DFT results

PET-OMat-S (machine-learned potential) gives PtGe2Te3 in Immm, No. 71 (remark: without LO-TO splitting) a highest zone-center phonon of 135 cm-1.